First-principles data

[r2SCAN+rVV10, from the optical spectrum] NaCl-type thulium monosulphide: plasma energy of the free electrons = 7.37 eV
[r2SCAN, from the optical spectrum] CaYTe2 (P4/mmm): plasma energy of the free electrons = 4.21 eV
[r2SCAN+rVV10, from the optical spectrum] InSn₄Sb₇ (indium tin antimonide) (P3̄m1): plasma energy of the free electrons = 6.95 eV
[r2SCAN, from the optical spectrum] lanthanum hexaboride (LaB₆) (Pm3̄m): plasma energy of the free electrons = 5.54 eV [lab value: plasma energy 4.3 eV (single crystal, conduction electrons, interband contribution separated, reflectivity)]
[r2SCAN, from the optical spectrum] Tb2Rh5P2 (P4/mmm): plasma energy of the free electrons = 3.65 eV
[r2SCAN, from the optical spectrum] intermetallic MnHg₂In₄Sn₂ (P2/m), wavelength: 633, thickness: 10: plasma energy of the free electrons = 4.50 eV
[r2SCAN+rVV10, from the optical spectrum] Ho₃AsSeS (P3m1): plasma energy of the free electrons = 4.34 eV
[r2SCAN+rVV10, from the optical spectrum] Y₂SeI₂ (P3̄m1): plasma energy of the free electrons = 2.04 eV
[r2SCAN, from the optical spectrum] CaScO₂ (calcium scandium oxide) (Fd3̄m): plasma energy of the free electrons = 4.56 eV
[r2SCAN+rVV10, from the optical spectrum] ScZrN₂ (scandium zirconium nitride) (R3̄m): plasma energy of the free electrons = 6.59 eV
[r2SCAN, from the optical spectrum] ordered ZnGa₀.₅Al₁.₅ (P3̄m1): plasma energy of the free electrons = 10.69 eV
[r2SCAN, from the optical spectrum] RuAl₆Ge₂ (ruthenium aluminum germanide) (P6̄2m): plasma energy of the free electrons = 5.20 eV
[PBEsol, from the optical spectrum] La₈Mg₂P₃S₆ (R3̄m), wavelength: 555, thickness: 200: plasma energy of the free electrons = 3.42 eV
[r2SCAN, from the optical spectrum] intermetallic IrPt₂ (P6₃/mmc): plasma energy of the free electrons = 6.76 eV
[r2SCAN, from the optical spectrum] KSr₃Ta₄O₁₂ (potassium strontium tantalum oxide) (P4/mmm): plasma energy of the free electrons = 4.51 eV
[r2SCAN, from the optical spectrum] Ge2AsO6 (P42/mnm): plasma energy of the free electrons = 2.49 eV
[r2SCAN+rVV10, from the optical spectrum] CuGe₂AsTe (P2₁/c): plasma energy of the free electrons = 3.33 eV
[r2SCAN+rVV10, from the optical spectrum] NiAs-type NiTe (P63/mmc): plasma energy of the free electrons = 5.76 eV
[r2SCAN, from the optical spectrum] Ca₂YC₆ (calcium yttrium carbide) (I4/mmm): plasma energy of the free electrons = 3.38 eV
[r2SCAN, from the optical spectrum] Mg₈Ti₂CO₉ (R3̄m): plasma energy of the free electrons = 2.52 eV
[r2SCAN+rVV10, from the optical spectrum] In2SnSe3 (P-3m1): plasma energy of the free electrons = 3.80 eV
[r2SCAN, from the optical spectrum] ScW₄C₅ (scandium tungsten carbide) (P6₃/mmc): plasma energy of the free electrons = 3.15 eV
[r2SCAN, from the optical spectrum] Mg8Ti3TaCO7N4 (P3m1): plasma energy of the free electrons = 3.00 eV
[r2SCAN, from the optical spectrum] Y₃MgN (yttrium magnesium nitride) (Pm3̄m): plasma energy of the free electrons = 1.79 eV
[r2SCAN, from the optical spectrum] perovskite CaNiH₃: plasma energy of the free electrons = 5.34 eV
[r2SCAN, from the optical spectrum] MgHf₆N₈ (magnesium hafnium nitride) (Fm3̄m): plasma energy of the free electrons = 5.34 eV
[r2SCAN, from the optical spectrum] Nb₂BSe (P6₃/mmc): plasma energy of the free electrons = 4.55 eV
[r2SCAN, from the optical spectrum] ordered LiMg₀.₅Zn₀.₅Ti₆N₈ (P4/mmm): plasma energy of the free electrons = 4.87 eV
[r2SCAN, from the optical spectrum] Hf₃AlN (hafnium aluminum nitride) (Cmcm): plasma energy of the free electrons = 3.96 eV
[r2SCAN+rVV10, from the optical spectrum] GeTeCl₂ (P2₁/m): plasma energy of the free electrons = 2.20 eV
[r2SCAN+rVV10, from the optical spectrum] Li6Zn5Mo11N22 (P3m1): plasma energy of the free electrons = 3.04 eV
[r2SCAN, from the optical spectrum] Y₂Sc₄SiS₅ (Cmmm): plasma energy of the free electrons = 4.48 eV